compound, symmetry, theory, result
NaBaSbSe3, P2_1/c, r2SCAN+rVV10, conduction-band density-of-states effective mass 1.1 m_0; effective density of states at the conduction band edge at 300 K 2.7e+19 cm^-3; E_CB2 − E_CB1 0.00 eV; hole effective mass 2.2 m_0; DOS effective mass m*_DOS (holes) 2.2 m_0; effective density of states at the valence band edge at 300 K 7.9e+19 cm^-3
Cs3LaPu2Te6, C2/m, r2SCAN+rVV10, conduction-band density-of-states effective mass 15 m_0; effective density of states at the conduction band edge at 300 K 1.5e+21 cm^-3; energy of the next same-spin conduction band above the lowest conduction band 0.00 eV; DOS effective mass m*_DOS (holes) 14 m_0; effective density of states at the valence band edge at 300 K 1.3e+21 cm^-3; separation of the two highest valence bands in the VBM spin channel 0.00 eV
PbAcO2Br, I4mm, r2SCAN+rVV10, conduction-band density-of-states effective mass 0.72 m_0; effective density of states at the conduction band edge at 300 K 1.5e+19 cm^-3; E_CB2 − E_CB1 1.91 eV; hole effective mass 1.8 m_0; DOS effective mass m*_DOS (holes) 4.7 m_0; effective density of states at the valence band edge at 300 K 2.5e+20 cm^-3
PmAgCr2O8, I-4m2, r2SCAN, conduction-band density-of-states effective mass 1.5 m_0; effective density of states at the conduction band edge at 300 K 4.6e+19 cm^-3; E_CB2 − E_CB1 0.18 eV; hole effective mass 4.9 m_0; DOS effective mass m*_DOS (holes) 3.7 m_0; effective density of states at the valence band edge at 300 K 1.8e+20 cm^-3
BaBi2Te4, Cmcm, r2SCAN+rVV10, conduction-band density-of-states effective mass 0.25 m_0; effective density of states at the conduction band edge at 300 K 3.2e+18 cm^-3; E_CB2 − E_CB1 0.04 eV; hole effective mass 1.5 m_0; DOS effective mass m*_DOS (holes) 2.0 m_0; effective density of states at the valence band edge at 300 K 7.2e+19 cm^-3
C12H22CoN4O6, P-1, r2SCAN+rVV10, conduction-band density-of-states effective mass 17 m_0; effective density of states at the conduction band edge at 300 K 1.7e+21 cm^-3; energy of the next same-spin conduction band above the lowest conduction band 1.45 eV; energy separation to the opposite-spin conduction band minimum 1.68 eV; hole effective mass 47 m_0; DOS effective mass m*_DOS (holes) 10 m_0
Ba2TbO3Cl, P4/nmm, r2SCAN, conduction-band density-of-states effective mass 0.89 m_0; effective density of states at the conduction band edge at 300 K 2.1e+19 cm^-3; E_CB2 − E_CB1 0.47 eV; hole effective mass 1.5 m_0; DOS effective mass m*_DOS (holes) 3.6 m_0; effective density of states at the valence band edge at 300 K 1.7e+20 cm^-3
Ba3Cu3Sc4O12, I4/mcm, r2SCAN, conduction-band density-of-states effective mass 1.4 m_0; effective density of states at the conduction band edge at 300 K 4.1e+19 cm^-3; energy of the next same-spin conduction band above the lowest conduction band 0.06 eV; energy separation to the opposite-spin conduction band minimum 1.68 eV; hole effective mass 3.7 m_0; DOS effective mass m*_DOS (holes) 2.7 m_0
KCaPuCl6, P-31c, r2SCAN+rVV10, conduction-band density-of-states effective mass 18 m_0; effective density of states at the conduction band edge at 300 K 1.9e+21 cm^-3; energy of the next same-spin conduction band above the lowest conduction band 0.00 eV; energy separation to the opposite-spin conduction band minimum 1.65 eV; DOS effective mass m*_DOS (holes) 24 m_0; effective density of states at the valence band edge at 300 K 3e+21 cm^-3
C14H12N2S4, P2_1/c, r2SCAN+rVV10, conduction-band density-of-states effective mass 8.1 m_0; effective density of states at the conduction band edge at 300 K 5.8e+20 cm^-3; E_CB2 − E_CB1 0.00 eV; hole effective mass 16 m_0; DOS effective mass m*_DOS (holes) 15 m_0; effective density of states at the valence band edge at 300 K 1.5e+21 cm^-3
RbNa2BO3, Pmmn, r2SCAN, conduction-band density-of-states effective mass 0.47 m_0; effective density of states at the conduction band edge at 300 K 8.1e+18 cm^-3; E_CB2 − E_CB1 2.59 eV; hole effective mass 2.8 m_0; DOS effective mass m*_DOS (holes) 3.5 m_0; effective density of states at the valence band edge at 300 K 1.6e+20 cm^-3
KTl2WCl8, P2/m, r2SCAN+U+rVV10, conduction-band density-of-states effective mass 3.8 m_0; effective density of states at the conduction band edge at 300 K 1.9e+20 cm^-3; energy of the next same-spin conduction band above the lowest conduction band 0.15 eV; hole effective mass 1.1 m_0; DOS effective mass m*_DOS (holes) 1.6 m_0; effective density of states at the valence band edge at 300 K 5.3e+19 cm^-3
U(HPO3)2, P-3m1, r2SCAN+rVV10, conduction-band density-of-states effective mass 12 m_0; effective density of states at the conduction band edge at 300 K 1.1e+21 cm^-3; energy of the next same-spin conduction band above the lowest conduction band 0.05 eV; hole effective mass 39 m_0; DOS effective mass m*_DOS (holes) 16 m_0; effective density of states at the valence band edge at 300 K 1.7e+21 cm^-3
PrPmO2(O2), Cm, r2SCAN, conduction-band density-of-states effective mass 1.6 m_0; effective density of states at the conduction band edge at 300 K 5.1e+19 cm^-3; E_CB2 − E_CB1 0.60 eV; hole effective mass 1.6 m_0; DOS effective mass m*_DOS (holes) 3.5 m_0; effective density of states at the valence band edge at 300 K 1.6e+20 cm^-3
LiCa2SiN3, P21/c, r2SCAN, conduction-band density-of-states effective mass 3.2 m_0; effective density of states at the conduction band edge at 300 K 1.4e+20 cm^-3; E_CB2 − E_CB1 0.14 eV; hole effective mass 4.6 m_0; DOS effective mass m*_DOS (holes) 9.3 m_0; effective density of states at the valence band edge at 300 K 7.1e+20 cm^-3
Rb2Li3GaO4, Ibam, r2SCAN, conduction-band density-of-states effective mass 0.44 m_0; effective density of states at the conduction band edge at 300 K 7.2e+18 cm^-3; E_CB2 − E_CB1 1.76 eV; hole effective mass 4.0 m_0; DOS effective mass m*_DOS (holes) 5.9 m_0; effective density of states at the valence band edge at 300 K 3.6e+20 cm^-3